Computed values

MnGa<sub>2</sub>BiO<sub>8</sub> [Cmmm, orthorhombic] / PET-OMat-S (machine-learned potential) (remark: without LO-TO splitting) / top optical phonon: 698 cm⁻¹
2H-niobium disulphide / optPBE-vdW / energy of formation: -1.21 eV per atom [expt.: NbS2 (phase not stated): formation enthalpy = -356 kJ/mol, or -1.23 eV/atom (298.15 K)]
Ge<sub>2</sub>BiSbTe<sub>5</sub> [P1, triclinic] / DFT-LDA (remark: doubtful: it includes the strain energy of another functional's geometry) / energy of formation: -0.05 eV per atom
MgHg3S4 [R3m] / PET-MAD-S 1.6 (machine-learned potential) / energy of formation: -0.58 eV per atom
CSe [Pnma, orthorhombic] / HSE06+D3 / volume: 32.9 Å³ per atom
double perovskite Ca<sub>2</sub>LaNbO<sub>6</sub>, under uniaxial strain of +1% in the [001] direction / GGA-PBEsol / volume: 13.8 Å³ per atom
HT-CuCN [R3m], on the lattice of AgCN / r2SCAN+D3(BJ) / bulk modulus: 6 GPa
V<sub>2</sub>Ir<sub>3</sub>Hg [P4/mmm, tetragonal] / r2SCAN meta-GGA / volume: 15.0 Å³ per atom
Mo<sub>4</sub>Pd<sub>5</sub>Pt<sub>3</sub> [C2, monoclinic] / DFT-LDA (remark: doubtful: it includes the strain energy of another functional's geometry) / energy of formation: -0.26 eV per atom
Ca<sub>2</sub>Se<sub>3</sub> [P-1, triclinic] / RPA@r2SCAN (remark: doubtful: it includes the strain energy of another functional's geometry) / energy of formation: -1.65 eV per atom
LaMgPO [R-3m, rhombohedral] / r2SCAN meta-GGA / theoretical band gap: 2.26 eV
Na2SnCl6 [Fm-3m] / r2SCAN meta-GGA / volume: 26.3 Å³ per atom